Computed values

PBEsol gives monoclinic PdTa₂Se₆ (palladium tantalum selenide) (space group C2/m, No. 12) a minimum plasma frequency over all directions of 0.34 eV, a ħω_p (largest principal component) of 3.03 eV, an rms group velocity of electrons at the Fermi energy of 3.80 10⁵ m/s, a resistivity scaling figure of merit ρ0 × λ of 57.9 10⁻¹⁶ Ω m², a resistivity times electron mean free path along the axis where the product is smallest of 24.8 10⁻¹⁶ Ω m² and a ρλ figure of merit along the least favorable axis of 858.1 10⁻¹⁶ Ω m².
PBEsol predicts that monoclinic Y₂ThIrBr₃ (yttrium thorium iridium bromide) (space group P2₁/m, No. 11) has a minimum plasma frequency over all directions of 0.42 eV, a ħω_p (largest principal component) of 1.33 eV, an rms group velocity of electrons at the Fermi energy of 1.40 10⁵ m/s, a resistivity scaling figure of merit ρ0 × λ of 101.1 10⁻¹⁶ Ω m², a resistivity times electron mean free path along the axis where the product is smallest of 47.8 10⁻¹⁶ Ω m² and a ρλ figure of merit along the least favorable axis of 304.0 10⁻¹⁶ Ω m².
PBE gives LuNiIrB (space group P3212) a minimum plasma frequency over all directions of 1.63 eV, a ħω_p (largest principal component) of 2.34 eV, an rms group velocity of electrons at the Fermi energy of 1.86 10⁵ m/s, a resistivity scaling figure of merit ρ0 × λ of 28.3 10⁻¹⁶ Ω m², a resistivity times electron mean free path along the axis where the product is smallest of 18.5 10⁻¹⁶ Ω m² and a ρλ figure of merit along the least favorable axis of 38.7 10⁻¹⁶ Ω m².
r2SCAN gives Fe4ZnB4 (space group Immm) a minimum plasma frequency over all directions of 2.47 eV, a ħω_p (largest principal component) of 4.27 eV, an rms group velocity of electrons at the Fermi energy of 3.83 10⁵ m/s, a resistivity scaling figure of merit ρ0 × λ of 15.4 10⁻¹⁶ Ω m², a resistivity times electron mean free path along the axis where the product is smallest of 10.6 10⁻¹⁶ Ω m² and a ρλ figure of merit along the least favorable axis of 41.5 10⁻¹⁶ Ω m².